Computed values

| Compound | Symmetry | Case | experimental value | Method | Remark | Result |
|---|---|---|---|---|---|---|
| orthorhombic CSi2 | Imma | - | - | non-SCC DFTB (tight binding) | doubtful: it relaxed to a cell whose proportions differ from the given one's by over 8% | volume 15 Å³ per atom |
| TaSTe | R3m | sheet, 1 layer | - | r2SCAN+D3(BJ) | doubtful | work function 4.9 eV |
| CuV2O6 | P-1 | (100) surface, 3.5 Å film | - | PBEsol | - | largest spin moment on one atom 0.545 μB |
| hafnon (hafnium silicate) | - | - | HfSiO4 (amorphous): band gap 6.0 eV | PBEsol | - | calculated band gap 5.5 eV |
| NbWTe4 | Cm | sheet, 1 layer | - | PBE | - | density of states within about 0.2 eV of the Fermi level 0.645 states/eV per atom |
| SnSi3 | R3m | (11-20) surface, 8.1 Å film, hydrogen-capped | - | WC | - | electron affinity 3.5 eV |
| tetragonal LaIrNiAs2 | P4/nmm | (100)-oriented surface, 6.5 Å slab | - | PBE | - | work function 3.9 eV |
| triclinic MnS2 (manganese disulfide) | P-1 | - | - | PBE+D3(BJ) | - | calculated smallest direct gap 0.321 eV |
| TiSi2-type titanium digermanide | - | (100)-oriented surface, 6.3 Å slab | - | PBE | - | work function 4.0 eV |
| Ti3Cu2Al | Pmmn | - | - | LDA | - | energy of formation -0.2 eV per atom |
| trigonal ordered GaSe0.75S0.25 | P3m1 | Sb on the Se site (SbSe) (site 1 of 3), +2% biaxial strain in the (0001) plane, 1/12 doping | - | PBE+D3(BJ) | doubtful | net spin moment of the cell 0.207 μB; largest spin moment on one atom 0.041 μB |
| cubic AuBi2 | Fm-3m | (111)-oriented surface, 8.2 Å slab | - | PW91 | - | work function 4.0 eV |